DFT results

Within r2SCAN, a (001)-oriented surface of Sc2IrPt (#123) (a half-occupied layer of Pt termination above Sc) is found to have a direction-averaged surface stress (tensile positive) of 2.1 N/m.
O on the S site complexed with Se on the S site in 2H-molybdenum(IV) sulfide (#194) was studied in HSE06, where its pair binding energy (energy cost of separating the pair) for E_F at the VBM equals 0.02 eV, its pair binding energy (energy cost of separating the pair) for E_F at midgap equals 0.02 eV, its pair binding energy (energy cost of separating the pair) for E_F at the CBM equals 0.02 eV and its pair binding energy (energy cost of separating the pair) for neutral pair from neutral constituents equals 0.02 eV.
A (013)-oriented surface of Sr3Al2Si2 (#71) (Sr termination above Al) was studied in r2SCAN, where its electron work function equals 2.2 eV.
Within r²SCAN+rVV10, ZrAs2Se (#99) is found to have a calculated 1L band gap of 0.00 eV.